| compound | symmetry | case | theory | remark | result |
|---|---|---|---|---|---|
| β-Ga2O3 | C2/m | Be on Ga's site next to a vacancy of O, on the Ga site with 4 O neighbours at a mean 1.84 Å and the O site with 3 Ga neighbours at a mean 1.91 Å, net spin 1 μB at charge 0 and 0 μB at charge -1, in a metastable form at charge -1 | DFT-HSE06 | one charge is never the lowest (negative U); the host also self-traps holes; from an extrapolated curve; such barriers missed their lab check, and real ones can be far lower | Marcus-theory energy barrier to hole capture, initial charge -1 0.78 eV |
| wurtzite AlN | P63mc | Pd on Al's site, net spin 3 μB at charge 0 and 2 μB at charge -1 | DFT-r2SCAN | such barriers missed their lab check, and real ones can be far lower | Marcus barrier height for electron trapping at the defect with charge 0 2.33 eV; classical h⁺ capture barrier (CCD curve crossing, q_initial = -1) 1.37 eV; Marcus-theory energy barrier to hole capture, initial charge -1 1.14 eV |
| 3C-SiC | F-43m | Pt on Si's site, net spin 1 μB at charge +1 and 2 μB at charge 0 | DFT-r2SCAN | the spin is unsure; the carrier changes its orbital on the way; such barriers missed their lab check, and real ones can be far lower | Marcus barrier height for electron trapping at the defect with charge +1 0.28 eV; Marcus-theory energy barrier to hole capture, initial charge 0 0.42 eV |
| c-silicon | - | F_i-C_Si pair, net spin 1 μB at charge 0 and 0 μB at charge -1, in a metastable form at charge -1 | DFT-HSE06 | one charge is never the lowest (negative U); one charge would lose its carrier to a band; from an extrapolated curve; such barriers missed their lab check, and real ones can be far lower | Marcus barrier height for electron trapping at the defect with charge 0 0.10 eV; Marcus-theory energy barrier to hole capture, initial charge -1 1.45 eV |
| α-gallium nitride | - | Mn_Ga-Ge_Ga pair, net spin 3 μB at charge +2 and 4 μB at charge +1 | DFT-HSE06 | the pair isn't bound at some charges; such barriers missed their lab check, and real ones can be far lower | Marcus barrier height for electron trapping at the defect with charge +2 1.69 eV; classical h⁺ capture barrier (CCD curve crossing, q_initial = +1) 0.01 eV; Marcus-theory energy barrier to hole capture, initial charge +1 0.02 eV |
| α-quartz silica | P3221 | P_Si-C_O pair, net spin 2 μB at charge +1 and 1 μB at charge 0 | DFT-r2SCAN | such barriers missed their lab check, and real ones can be far lower | Marcus barrier height for electron trapping at the defect with charge +1 1.66 eV; classical h⁺ capture barrier (CCD curve crossing, q_initial = 0) 0.27 eV; Marcus-theory energy barrier to hole capture, initial charge 0 0.22 eV |
| monoclinic ZrO2 | P21/c | Mn on Zr's site, net spin 4 μB at charge -1 and 5 μB at charge -2 | DD-r²SCAN | such barriers missed their lab check, and real ones can be far lower | Marcus barrier height for electron trapping at the defect with charge -1 0.34 eV |
| zinc-blende gallium phosphide | F-43m | Ga_P defect, net spin 2 μB at charge 0 and 1 μB at charge -1 | DD-r²SCAN | the spin is unsure; the carrier changes its orbital on the way; such barriers missed their lab check, and real ones can be far lower | Marcus barrier height for electron trapping at the defect with charge 0 1.44 eV; Marcus-theory energy barrier to hole capture, initial charge -1 0.35 eV |